Calculated properties

[PBEsol ΔSCF on r2SCAN geometries] cubic Y2O3 in Ia-3, interstitial O next to interstitial O, charge 0, atom: Y with 7 O at 2.22 to 2.36 Å, 2.2 Å from the defect (remark: such values missed their lab check, which had only other elements): yttrium 3d core-electron binding energy minus its value at the same site in the defect-free lattice = -0.26 eV, Y 3d binding energy minus its site-averaged value in the defect-free lattice = -0.28 eV